{"formula": "ordered Ba₀.₂₅Ca₀.₇₅Ge₂", "sg": "R32, #155", "case": "ε_[0001] = -1.5%, uniaxial", "xc": "LDA", "calculated band gap [eV]": 0.00}
{"formula": "CuAuMnGeSe₄", "sg": "I-4, #82", "xc": "r²SCAN", "formation energy [eV/atom]": -0.36}
{"formula": "CrPb2", "sg": "P6222", "xc": "LDA", "remark": "not the ground state", "density of states within about 0.2 eV of the Fermi level [states/eV per atom]": 0.614, "spin polarisation near the Fermi level [%]": 1.29, "largest spin moment on one atom [μB]": 4.041}
{"formula": "AuAs", "sg": "Imma, #74", "xc": "HSE12", "calculated band gap [eV]": 0.00}
{"formula": "HfIr₄Al₃", "sg": "P4/mmm, #123", "xc": "PET-OMat-S (machine-learned potential)", "formation energy [eV/atom]": -0.96}
{"formula": "BiSbSTeSe", "sg": "Cm, #8", "case": "(100) in-plane biaxial strain of -1%", "xc": "PET-OMat-S+D3(BJ) (machine-learned potential)", "lowest optical phonon at the zone centre (negative if imaginary) [cm⁻¹]": 40.52}
{"formula": "CsKS", "sg": "R-3m", "xc": "PBEsol", "volume [Å³/atom]": 37.9}
{"formula": "YAgSi", "sg": "P6₃mc, #186", "xc": "MS-PBEl", "volume [Å³/atom]": 20.5}